F-terminated amorphous HfO2 (6.7 F nm⁻²), surface O atom (bonded to Hf, and to W of the adsorbate; 2.6 Å below the adsorbate-free surface's top heavy atom) beside intact adsorbed WF6, areal coverage of 0.84 per square nanometer by r²SCAN on r²SCAN+rVV10 geometries (remark: one small patch, and a learned potential made the glass; the surface is metastable, as it has a lower form; a bond of the surface opens) -> Bader atomic charge q(O) in the electronic ground state -1.08 e, atoms-in-molecules (AIM) charge on O with the core vacancy present and its charge counted -0.69 e